Calculations on a (010) slab of Ga in #63 (t$_{film}$ = 8.0 Å) with r2SCAN yield a nearest-neighbor distance averaged over all atoms of 2.728 Å, a film thickness measured between the outermost atomic centers of 6.049 Å and a shortest interatomic distance of 2.670 Å.
With PBEsol, we obtain for a (010) slab of Ir1 Te5 in #12 (t$_{film}$ = 6.1 Å) a work function Φ of 4.76 eV.
With HSE06, we obtain for Hf-site Zr in Hf2 Nb1 Pd9 in #123 (1-in-4 replacement) a density of electronic states g(E) within roughly 0.4 eV on either side of the Fermi level of 0.582 states/eV per atom.
With PBEsol+D3(BJ), we obtain for CePdIn4 in Cmcm a total magnetic moment per atom of 0.14 μ_B/atom.
With HSE12s, we obtain for Ti3Ta4NbC4 in P3m1 a density of electronic states g(E) within roughly 0.4 eV on either side of the Fermi level of 0.461 states/eV per atom.
With DD-RSH-CAM, we obtain for C-site Ge in Au3 C6 K1 N6 Ni1 in #149 (1-in-12 replacement) a calculated widest gap in the density of states around E$_F$ of 3.955 eV, a calculated E$_{gap}$ (HOMO-LUMO) of 3.955 eV, a total spin magnetic moment of the cell of 4 Bohr magnetons and a largest single-site spin moment (m$_{max}$) of 1.869 Bohr magnetons.
With r2SCAN, we obtain for P-site Sn (site 2 of 5) in Al1 Ga5 P5 Sb1 in #25 (doped with 20% tin) a lattice parameter a of 3.927 Å, a b-axis length of 3.978 Å, a cell length c of 17.58 Å, a mean distance between the dopant and its 4 nearest neighbours of 2.639 Å and a ΔV/V (per-atom volumes) of 5.925 %.
With HSE06, we obtain for a (100) slab of Cs4 O4 Rh1 in #87 (t$_{film}$ = 17.2 Å) (remark: not the ground state) a valence band maximum below the vacuum level of 2.79 eV.
Calculations on a neutral Zr vacancy (3-fold site) in O2 Zn1 Zr4 in #11 (cell size N$_{atoms}$ = 28) with r2SCAN yield a density of electronic states g(E) within roughly 0.4 eV on either side of the Fermi level of 0.450 states/eV per atom.
With PBEsol+D3, we obtain for a sheet of Bi2 Po3 in #166 (2-layer slab) a valence band maximum below the vacuum level of 4.63 eV.
With EAM (force field), we obtain for Ag6 Mg1 Pd2 in #12 (remark: without LO-TO splitting) an ω$_{max}$(Γ) of 306 cm⁻¹.
With r²SCAN+D3(BJ), we obtain for Cd1 Mg1 Se3 Zn1 in #186 a conduction-band effective mass of 0.14 m_0.